Computed values

InGaZnO₄ (amorphous, low density, 5.53 g/cm³), 24 Zn atoms, defect-free, melt-quenched sample 2 by LAK on r2SCAN geometries (remark: such values missed their lab check; a learned potential made the glass) → overall mean magnitude of the ⁶⁷Zn NMR quadrupolar coupling C_Q 25.4 MHz, mean absolute ⁶⁷Zn C_Q of the 15 ZnO4 sites 23.7 MHz, mean absolute ⁶⁷Zn C_Q of the 7 ZnO5 sites 22.5 MHz
N on S's site in free-standing monolayer PdS2 (pentagonal) by HSE06 (remark: a charge is only barely stable) → favoured charge state q for EF in the middle of the gap 0.00 e, most positive stable charge state 1 e, stable charge state, min. 0.00 e
wurtzite Al0.75Sc0.25N with La on 8.33% of the cation sites, (0001) film at +2% biaxial strain, one quasi-random Al32Sc12La4N48 cell, single domain by r2SCAN+rVV10 (remark: not checked against measurements) → piezoelectric constant e33 2.76 C m⁻², piezoelectric constant e31 -0.61 C m⁻², piezoelectric constant e15 -0.31 C m⁻², effective piezoelectric stress coefficient e31,f of a clamped film -2.22 C m⁻²
gaseous ReO3Br, name: bromotrioxorhenium by binary-encounter-Bethe (BEB) theory on Hartree-Fock orbitals with an ωB97M-V threshold (remark: not checked against measurements; Hartree-Fock's electronic state may differ from DFT's) → total cross section for ionization by electron impact at 100 eV 10.4 Å², total cross section for ionization by electron impact at 200 eV 8.80 Å², total cross section for ionization by electron impact at 500 eV 5.45 Å², total cross section for ionization by electron impact at 1000 eV 3.38 Å²